1. trigonal Ca₂SrTe₃ (P-3m1, No. 164), (11-20)-oriented surface, 13.6 Å slab: PBEsol γ_surf 0.7 J/m2